compound  symmetry  method  result
Ag2PuF6  Immm  r²SCAN+U  F 2p orbital occupancy per atom 5.5; occupied F 2p band centre relative to the VBM -4.18 eV
Sc3Zr2N4  C2/m  DFT-r2SCAN  Sc 3d partial density of states at the Fermi level per eV per Sc atom 0.30; Zr 4d partial density of states at the Fermi level per eV per Zr atom 0.66; N 2p partial density of states at the Fermi level per eV per N atom 0.057
Zr2Ni17  R-3m  DFT-r2SCAN  magnetic moment 0.4 μB/atom
ScNi2Ge3  I4/mmm  DFT-r2SCAN  absorption cross section per unit volume of a small sphere in water from 400 to 700 nm 15 μm²/μm³; absorption cross section per unit volume of a small sphere in water from 700 to 1350 nm 6.1 μm²/μm³
CaNiRuP2  I-4m2  DFT-r2SCAN  electric field gradient Vzz at Ca -0.87 ×10²¹ V/m²; electric field gradient asymmetry η at the calcium nucleus 0.00; absolute value of eQV_zz/h at the calcium nucleus 0.855 MHz; frequency of the uppermost Ca NQR line 0.183 MHz; electric field gradient Vzz at Ni -1.50 ×10²¹ V/m²; electric field gradient asymmetry η at the nickel nucleus 0.00
C14H9ClF2O2S  P-1  r²SCAN+rVV10  mean Bader charge on carbon atoms 0.05 e; mean Bader charge on hydrogen atoms 0.11 e; mean Bader charge on oxygen atoms -1.37 e; mean Bader charge on sulfur atoms 2.63 e; mean Bader charge on chlorine atoms -0.23 e; mean Bader charge on fluorine atoms -0.69 e
Ac2ScMoO6  P21/c  DFT-HSE06  largest sphere-integrated Mo moment magnitude 1.67 μB
Ta10Ge7  P-31m  DFT-r2SCAN  intraband plasma frequency 2.92 eV; root mean square (RMS) electron velocity on the Fermi surface 3.41 ×10⁵ m/s; λ × ρ0 21.1 ×10⁻¹⁶ Ω m²; ħω_p,min 2.90 eV; maximum plasma energy ħω_p 2.96 eV; best-axis ρλ 20.5 ×10⁻¹⁶ Ω m²
Na5OsO6  C2/m  DFT-r2SCAN  compression modulus 66 GPa
C4H12CuN2O4  P21/c  r²SCAN+rVV10  absolute value of eQV_zz/h at the copper nucleus 30.9 MHz; frequency of the uppermost Cu NQR line 16.6 MHz
MnVO4  C2/m  r²SCAN + SOC  magnetic anisotropy energy density 1.28 MJ/m³; magnetic anisotropy energy (MAE) 0.57 meV per magnetic atom
SrCaFeNbO6  F-43m  DFT-HSE06  calculated E_gap 3.5 eV